First-principles data

CuIr3 (Pm-3m, No. 221) by PBEsol → enthalpy of mixing ΔH_mix with respect to pure Fm-3m iridium and Fm-3m copper 233.9 meV/atom, ν (Hill average) 0.321, isotropic aggregate V_P 5.037 km/s, polycrystalline transverse sound velocity 2.586 km/s, θ_D^el 361.2 K